Calculated properties

tetragonal (P42/nmc) HfO2 with Ba on 6.25% of the cation sites and compensating vacancies on 3.12% of the O sites, clamped to the polar phase's (001) plane at 0% biaxial strain, in its own lowest orientation, one quasi-random Hf30Ba2O62 cell by PBEsol (remark: the same calculation in r2SCAN+rVV10 missed its lab check; the tetragonal cell is distorted, and is tetragonal only on average) => energy above the polar Pca2_1 film 15.2 meV per formula unit
F-terminated α-quartz SiO2(0001) (9.7 F/nm²), etch step (*O)2SiF2 + HF(g) + H2O(g) → (*O)SiF3 + *OH + H2O(g) (HF breaking the Si-O back bond, with H2O as the proton's relay), in-plane cell area of 1.44 nm² by r²SCAN+rVV10 (remark: the saddle may be that of another motion) => ΔE_ZPE, adsorbed reactant to TS 0.00 eV, ZPE correction to the transition-state energy relative to the separated reactants 0.17 eV